Calculated properties

| crystal | symmetry | functional | result |
|---|---|---|---|
| In3SnSr | Cmcm | DFT-r2SCAN | enthalpy of formation -0.35 eV per atom |
| chalcopyrite silver indium sulfide | - | DFT-r2SCAN | sulfur electric field gradient (Vzz) -7.16 ×10²¹ V/m²; asymmetry parameter of the electric field gradient at S 0.77; absolute value of eQV_zz/h at the sulfur nucleus 12.0 MHz; highest S NQR frequency 6.58 MHz |
| B2Ir2La | Fddd | DFT-r2SCAN | colour parameter L* 69; a* value -1; b* -8; C*ab 9 |
| GaLaMg2Pt | I4mm | DFT-r2SCAN | interband ε2 at 3 eV 7.8; interband ε2 at 5 eV 5.7 |